First-principles data

Ca<sub>3</sub>Mg<sub>7</sub>Ag<sub>4</sub> in #12, substitutional Zn on the Mg site (site 4 of 4), 1 in every 21 substituted by r2SCAN => density of states within about 0.4 eV of the Fermi energy 0.494 states/eV per atom